Simulation summary

r2SCAN+rVV10 gives HfMoZr4N6 (Pm) (+1.2% uniaxial strain along [001]) a volume per atom of 11.6 Å³ per atom.
r2SCAN+SOC predicts that Cu2TiN2 (P-3m1) has a calculated band gap of 0.00 eV.
WC gives BaLiSeF (P4/nmm) an E_f of -2.47 eV/atom.
PET-OMat-S (machine-learned potential) gives VPd5 (Cmmm) a lowest optical phonon frequency at Γ (imaginary shown as negative) of 113.3 cm^-1.
MACE-MPA-0 (machine-learned potential) gives CoNi3Se4 (P-43m) a longitudinal wave speed c_L in a polycrystal of 3.243 km/s, a shear sound speed (polycrystalline) of 1.760 km/s and a θ_D from elastic constants of 219.8 K.
r2SCAN gives TaMoSi2C4 (P3m1) (P3m1-ordered, unlike-pair fraction 30%) a volume per atom of 12.0 Å³ per atom.
r2SCAN+D3(BJ) predicts that C7H6N4O (P-1) has a calculated band gap of 2.22 eV.
PBEsol predicts that CrFe5Al2 (I4/mmm) (+2.4% axial strain along [001] at fixed cross-section) has an elastic strain energy of 5.650 meV atom⁻¹ and a longitudinal stress in uniaxial tension (+) or compression (−) of 6.654 GPa.
HSE06 gives LiCa5Hg5Sn (Imm2) a density of states N(E) averaged over approximately E_F ± 0.4 eV of 0.428 states/eV per atom.
HSE06 gives Na2Li2SeTe (P4mm) an E_f of -1.20 eV/atom.
r2SCAN gives La3Pd2O7 (I4/mmm) a density of states N(E) averaged over approximately E_F ± 0.4 eV of 0.171 states/eV per atom.
rev-vdW-DF2 predicts that Mo3MnSe8 (R-3m) has a density of states N(E) averaged over approximately E_F ± 0.4 eV of 0.575 states/eV per atom, an electron spin polarization in an energy window around E_F of 26.56 % and a largest local spin magnetic moment μ_spin of 2.374 μB.